A (101)-oriented surface of Ta5Fe in P4/mmm (d_slab = 6.0 Å) was studied in PBEsol+DMFT, where its largest local d moment surviving at long times in the paramagnet equals 0.606 μ_B, its largest instantaneous d-shell magnetic moment equals 1.915 μ_B and its quasiparticle mass enhancement factor m*/mb equals 1.200. Within DFT (PBEsol), a (010)-oriented surface of WRh5 in Amm2 (d_slab = 4.1 Å) is found to have a DOS within ~0.2 eV of EF of 1.464 states/eV per atom. Within OFR2, Ta3V8Au in P3m1 is found to have a DOS within ~0.4 eV of EF of 1.010 states/eV per atom. A (101)-oriented surface of CaLa4Au5 in P4/mmm (d_slab = 10.8 Å) was studied in r2SCAN+SOC, where its DOS within ~0.2 eV of EF equals 0.803 states/eV per atom. TaNb5S8 in Pm was studied in rMS-RPBEl (remark: doubtful: it includes the strain energy of another functional's geometry), where its formation energy equals -1.04 eV atom⁻¹. Within DFT (PBEsol), a (001)-oriented surface of Ir2PtGe4 in C2/m (d_slab = 5.6 Å) is found to have a DOS within ~0.2 eV of EF of 0.632 states/eV per atom. Within Stillinger-Weber (force field), Cd3ZnTe3Se in Cm is found to have a mean atomic volume of 30.9 Å^3/atom. As on the Se site (site 2 of 3) in Pb7S4Se3 in P1 (sublattice concentration 1/6) was studied in HSE06 hybrid DFT (remark: doubtful: it includes the strain energy of another functional's geometry), where its ΔE_sub equals 1.54 eV. Within r2SCAN+SOC, a (010)-oriented surface of Sc5HfN6 in C2/m (d_slab = 14.2 Å) (remark: doubtful: it includes the strain energy of another functional's geometry) is found to have a surface energy γ of 2.89 J m⁻². ScTeS2 in P2_1/m was studied in PET-OMAD-S (machine-learned potential) (remark: doubtful: it includes the strain energy of another functional's geometry), where its mixing energy relative to ScTe3 and ScS3 in the Cmcm structure equals -66.96 meV/atom. PdAuCu2Sn2 in Imma was studied in PET-OMat-S (machine-learned potential), where its polycrystalline transverse sound velocity equals 1.300 km s⁻¹ and its elastic-constant Debye temperature TD equals 167.3 K. A (001)-oriented surface of Ba2HfO4 in I4/mmm (d_slab = 20.0 Å) was studied in r2SCAN meta-GGA, where its ionization energy equals 3.83 eV. A (311)-oriented surface of PtAg3 in Pm-3m (d_slab = 4.8 Å) was studied in optB88-vdW (remark: doubtful), where its DOS within ~0.2 eV of EF equals 0.331 states/eV per atom. Within HSE06 hybrid DFT, NaBC in P-6m2 is found to have a bulk modulus B of 144 GPa. A (11-20)-oriented surface of CsPo in P6_3/mmc (d_slab = 9.3 Å) was studied in PBEsol+D3 (remark: doubtful), where its work function equals 2.97 eV. Within r2SCAN+rVV10, Ga7CoN8 in Fmmm (close pair) is found to have a pair interaction energy (negative = attractive) of -0.027 eV. Within r2SCAN meta-GGA, a neutral missing Ca atom in Ba3CaGa3 in P6_3/mmc (42 atoms per supercell) is found to have a DOS within ~0.4 eV of EF of 0.593 states/eV per atom. A (11-20)-oriented surface of TaWCN in P-6m2 (d_slab = 7.3 Å) was studied in HISS (remark: doubtful: it includes the strain energy of another functional's geometry), where its surface energy γ equals 3.76 J m⁻². Li on the Pd site in Pd6Cu2B in Fm-3m (sublattice concentration 1/24) was studied in r2SCAN+rVV10 (remark: doubtful), where its ΔE_sub equals -0.29 eV. Within DFT (PBEsol), neutral antisite Pt on the In sublattice in Pt6AgIn in P4/mmm (32-site supercell, all Δμ = 0 relative to the elemental phases) is found to have a formation energy of 1.30 eV. Within HSE06 hybrid DFT, NaAg3ZrSe4 in P-43m is found to have a bulk modulus B of 29 GPa. A neutral missing O atom (site 3 of 3) in Li2MnTeO6 in C2 (30-site supercell, all Δμ = 0 relative to the elemental phases) was studied in r2SCAN+rVV10 (remark: doubtful: it includes the strain energy of another functional's geometry), where its formation energy equals 2.62 eV. Within r2SCAN+D4, Rb2HgO2 in I4/mmm is found to have a calculated band gap of 2.56 eV. Within rev-vdW-DF2, Ni on the Pt site (next to 2 Cu and 10 Pt) in Pt8Cu in I4/mmm (12.5% Ni doping) is found to have a DOS within ~0.4 eV of EF of 1.416 states/eV per atom, a near-EF spin polarization of -4.37 % and a highest spin magnetic moment among all atomic sites of 0.222 μ_B.